{"compound": "Mo3C2", "space_group": "Cmcm", "method": "rev-vdW-DF2", "density of states within about 0.2 eV of the Fermi energy [states/eV per atom]": 0.419}
{"compound": "CdPbO2", "space_group": "Pmm2", "system": "at 8 GPa", "method": "rVV10", "me* [m_e]": 0.44}
{"compound": "SrCu4Ge3", "space_group": "P4/mmm", "system": "on the lattice of SrAg4Ge3", "method": "LAK", "calculated bandgap energy [eV]": 0.00}
{"compound": "Ru4SiGe", "space_group": "Pmn21", "method": "DFT-PBEsol", "Debye temperature derived from elastic moduli [K]": 450.8}
{"compound": "Ba4Au2BiP", "space_group": "Pmmm", "method": "DFT (r2SCAN)", "me* [m_e]": 0.20}
{"compound": "Fe7Ni", "space_group": "P2/m", "method": "hybrid DFT (HSE06)", "net magnetization [μB per atom]": 2.54}
{"compound": "Ti4CoNiAl5", "space_group": "Pm", "system": "-2% biaxial strain in the (010) plane", "method": "EAM (force field)", "remark": "doubtful: it relaxed to a cell whose proportions differ from the given one's by over 8%", "average volume per atom [Å³ per atom]": 16.1}
{"compound": "Fe2TlS2", "space_group": "I4/mmm", "method": "SCAN", "remark": "doubtful: it includes the strain energy of another functional's geometry", "formation energy [eV atom⁻¹]": -0.30}
{"compound": "AgCuCl6", "space_group": "R-3", "system": "at 1.5 GPa", "method": "DFT-PBEsol", "589 nm reflectivity [%]": 51.80, "real refractive index (589 nm)": 1.384, "optical constant k at λ = 589 nm": 2.408, "real refractive index (193 nm)": 1.998, "optical constant k at λ = 193 nm": 0.331}
{"compound": "RbGaHf2O6", "space_group": "P4/mmm", "system": "at 2.5 GPa", "method": "HSE06@PBE", "calculated bandgap energy [eV]": 3.35}
{"compound": "HgPd2Ag", "space_group": "Fm-3m", "method": "hybrid DFT (HSE06)", "formation energy [eV atom⁻¹]": -0.30}
{"compound": "H8TiN2F6", "space_group": "P-3m1", "method": "HSE06+D3", "remark": "doubtful", "hole effective mass (harmonic mean over directions) [m_e]": 5.281}
{"compound": "LaAlP2O6", "space_group": "R-3m", "system": "at 15 GPa", "method": "mTASK", "calculated lowest direct bandgap [eV]": 4.455}
{"compound": "MgCdS2", "space_group": "P4/mmm", "method": "DFT (r2SCAN)", "GH [GPa]": 45.55, "Young's modulus E in the Hill approximation [GPa]": 115.2, "C11 [GPa]": 143.3, "C12 [GPa]": 50.07, "C13 [GPa]": 51.44}
{"compound": "Cu4CoSn2S7", "space_group": "C2", "method": "hybrid DFT (HSE06)", "remark": "not the ground state", "formation energy [eV atom⁻¹]": -0.53}
{"compound": "C5H8Te3", "space_group": "C2/c", "method": "rVV10", "average volume per atom [Å³ per atom]": 15.0}
{"compound": "B1 strontium oxide", "system": "+2% biaxial strain in the (110) plane", "method": "PET-OMAD-S (machine-learned potential)", "elastic strain energy [meV per atom]": 7.292, "mean in-plane stress σ∥ (positive = tensile) [GPa]": 3.407}
{"compound": "zinc cyanamide", "space_group": "R-3m", "system": "+1% uniaxial strain along [1-100]", "method": "vdW-DF2", "elastic strain energy [meV per atom]": 0.480, "σ_uniaxial (tensile > 0) [GPa]": 1.179}
{"compound": "Ga4Al2PSb5", "space_group": "P3m1", "system": "+0.75% uniaxial strain along [1-100]", "method": "DFT-PBEsol", "elastic strain energy [meV per atom]": 0.273, "σ_uniaxial (tensile > 0) [GPa]": 0.562}
{"compound": "AlSnTe3", "space_group": "P-31m", "system": "on the lattice of AlGeTe3", "method": "rMS-RPBEl", "calculated bandgap energy [eV]": 0.62}
{"compound": "PbCdSTe", "space_group": "R3m", "system": "at 1.5 GPa", "method": "M06-2X", "calculated lowest direct bandgap [eV]": 3.478}
{"compound": "As2Te5", "space_group": "C2/m", "method": "r2SCAN+D3(BJ)", "average volume per atom [Å³ per atom]": 31.5}
{"compound": "Y2PdMn3Sn4", "space_group": "P-4m2", "method": "DFT-PBEsol", "C13 [GPa]": 73.92, "C33 [GPa]": 98.35, "C44 [GPa]": 12.71, "largest single-site spin moment (m_max) [μB]": 3.675, "ν (Hill average)": 0.400, "polycrystalline longitudinal sound velocity [km/s]": 3.713}
{"compound": "C7H10O5", "space_group": "P21", "system": "at 0.5 GPa", "method": "rVV10", "lowest zone-center optical phonon frequency (negative if imaginary) [1/cm]": 54.08}
{"compound": "WMo4Si3", "space_group": "I4/mcm", "system": "+2.25% shear strain between [100] and [001]", "method": "LAK", "density of states within about 0.4 eV of the Fermi energy [states/eV per atom]": 0.591}
{"compound": "Sc6CoZn5", "space_group": "Immm", "method": "PET-OMat-S (machine-learned potential)", "bulk modulus K [GPa]": 79}
{"compound": "Si5C3", "space_group": "P-4m2", "system": "at 1.5 GPa", "method": "non-SCC DFTB (tight binding)", "average volume per atom [Å³ per atom]": 13.7}
{"compound": "Sb3S4", "space_group": "C2/m", "method": "rev-vdW-DF2", "formation energy [eV atom⁻¹]": -0.27}
{"compound": "A15 V3Pd", "system": "+3.38% shear strain between [001] and [110]", "method": "AM05", "density of states within about 0.2 eV of the Fermi energy [states/eV per atom]": 1.618}
{"compound": "CsMg4N2As", "space_group": "P4/mmm", "method": "DFT-PBEsol", "average volume per atom [Å³ per atom]": 19.9}
{"compound": "Pb3Hg2S5", "space_group": "C2/m", "method": "DFT (LDA)", "average volume per atom [Å³ per atom]": 22.9}
{"compound": "PtAg", "space_group": "R-3m", "system": "at 5 GPa", "method": "EAM (force field)", "average volume per atom [Å³ per atom]": 15.2}